Simulation summary

Within r2SCAN, a Ga atom (neighbours O at 1.82, 1.83, 1.86 and 1.92 Å; nearest metal In at 2.97 Å; 4.2 Å from the defect) at an O vacancy (charge +1; the missing O was bonded to 1 In, 1 Ga and 1 Zn; nearest metals In at 1.7 Å, Zn at 1.9 Å, Ga at 2.7 Å, Zn at 2.9 Å and Zn at 3.6 Å) in a-InGaZnO4 (low density, 4.75 g/cc) (remark: not checked against measurements; a learned potential made the glass; this method's Ga and In couplings were 30 to 70% too small in two measured radicals; the isotropic part lacks core polarization; this form is never the stable one in HSE06) is found to have a ⁶⁹Ga isotropic HFC constant of 86.3 MHz, a ⁶⁹Ga principal hyperfine coupling (smallest in magnitude) of 82.5 MHz, a principal ⁶⁹Ga hyperfine coupling constant of intermediate magnitude of 82.8 MHz and a ⁶⁹Ga HFC tensor principal value of greatest magnitude of 93.5 MHz. Within HSE06 on r2SCAN geometries, a Ga atom (neighbours O at 1.85, 1.91 and 1.92 Å; nearest metal Ga at 2.91 Å; 1.83 Å from the defect) with the most spin in its sphere at an O vacancy (charge +1; the missing O was bonded to 1 Ga and 3 Zn; nearest metals Ga at 1.8 Å, Zn at 2.1 Å, Zn at 2.7 Å, Ga at 2.8 Å and Zn at 3.1 Å) in amorphous Ga-Zn mixed oxide with a molar Ga-to-Zn ratio of 1:1 (remark: not checked against measurements; a learned potential made the glass; this method's Ga and In couplings were 30 to 70% too small in two measured radicals; the isotropic part lacks core polarization; this form is never the stable one in HSE06) is found to have a ⁶⁹Ga isotropic HFC constant of 2975 MHz, a ⁶⁹Ga principal hyperfine coupling (smallest in magnitude) of 2893 MHz, a principal ⁶⁹Ga hyperfine coupling constant of intermediate magnitude of 2895 MHz and a ⁶⁹Ga HFC tensor principal value of greatest magnitude of 3137 MHz.